Computed values

When AlP (aluminum phosphide) (F-43m) (tensile axis ∥ [100], all other σ<sub>ij</sub> = 0) is calculated with r²SCAN, the interatomic distance of the most elongated Al-P neighbor pair at 12.5% strain in tension is 2.423 Å, the interatomic distance of the most elongated Al-P neighbor pair at 15% strain in tension is 2.439 Å, the interatomic distance of the most elongated Al-P neighbor pair at 17.5% strain in tension is 2.455 Å, the interatomic distance of the most elongated Al-P neighbor pair at 20% strain in tension is 2.474 Å, the interatomic distance of the most elongated Al-P neighbor pair at 22.5% strain in tension is 2.493 Å and the interatomic distance of the most elongated Al-P neighbor pair at 25% strain in tension is 2.514 Å.